Simulation summary

When an AlGa4P4Sb(010) slab in No. 8 (film 7.9 angstroms in thickness) is calculated with DFT-HSE06, the surface energy σ is 0.74 J m-2.

We ran DFT-PBEsol on a rock-salt YSb(001) slab in No. 225 (film 15.3 angstroms in thickness) and found that its surface energy σ is 0.64 J m-2.

When a Bi2RhCa(101) slab in No. 129 (film 8.2 angstroms in thickness) is calculated with SCAN+rVV10 (remark: doubtful: it includes the strain energy of another functional's geometry), the surface energy σ is 0.67 J m-2.

We ran DFT-PBEsol on a Zn12CoMg(110) slab in No. 12 (film 11.7 angstroms in thickness) and found that its surface energy σ is 1.24 J m-2.

When a Sc2NS(11-20) slab in No. 194 (film 6.6 angstroms in thickness) is calculated with DFT-r2SCAN, the surface energy σ is 1.71 J m-2.

We ran WC on a GeO2(100) slab in No. 33 (film 5.2 angstroms in thickness) (remark: doubtful: it includes the strain energy of another functional's geometry) and found that its surface energy σ is 0.54 J m-2.

When an In3AgAu6(010) slab in No. 11 (film 4.6 angstroms in thickness) is calculated with DFT-HSE06 (remark: doubtful: it includes the strain energy of another functional's geometry), the surface energy σ is 0.66 J m-2.

When a Zn2Hg2SeTe3(11-20) slab in No. 156 (film 10.9 angstroms in thickness) is calculated with WC (remark: doubtful: it includes the strain energy of another functional's geometry), the surface energy σ is 0.24 J m-2.

When a Rh2Ir(001) slab in No. 141 (film 5.7 angstroms in thickness) is calculated with DFT-PBEsol, the surface energy σ is 3.13 J m-2.

We ran DFT-PBEsol on a La4CaN4(001) slab in No. 87 (film 10.5 angstroms in thickness) and found that its surface energy σ is 0.51 J m-2.

We ran PET-MAD-S 1.6 (machine-learned potential) on an Al2AuBaGe(100) slab in No. 107 (film 13.3 angstroms in thickness) and found that its surface energy σ is 0.99 J m-2.

When a Zn5Rh2La(010) slab in No. 71 (film 3.7 angstroms in thickness) is calculated with DFT-r2SCAN, the surface energy σ is 1.11 J m-2.